Calculated properties

PBEsol predicts that La₂Ni₃P₄ (P4̄m2) has a lowest optical phonon frequency at Γ (imaginary shown as negative) of 82.67 cm⁻¹, a phonon-limited basal-plane resistivity at 300 K of 35.23 μΩ-cm, a ρc (phonon-limited, 300 K) of 53.75 μΩ-cm, a λep of 0.354 and a 300 K electron mean free path of 6.101 nm. HSE06 predicts that GeSi7 (Cm) has a min. Si–1NN distance of 2.346 Å and a largest Si–ligand distance in the first coordination shell of 2.402 Å. HSE06 gives MoNi₂Cu (P4/mmm) a mean density of states in a window of roughly ±0.2 eV centred on EF of 0.406 states/eV per atom. LDA predicts that RuCuP (F4̄3m) (lattice fixed to that of RuPdP) has a theoretical Eg of 0.00 eV. r2SCAN+SOC predicts that NbMo₃CN₃ (P3m1) has a formation energy from the elements of -0.62 eV/atom. HSE06 predicts that SrCuNiP2 (I-4m2) has a formation energy from the elements of -0.71 eV/atom. PBEsol predicts that SnHgS₂ (P3̄m1) has a lowest optical phonon frequency at Γ (imaginary shown as negative) of 13.92 cm⁻¹. PBEsol gives SrScS2Cl (C2/m) a lowest optical phonon frequency at Γ (imaginary shown as negative) of -53.60 cm⁻¹, an orientationally averaged electronic relative permittivity εr,∞ of 5.048 and a n∞ (orientational average) of 2.247.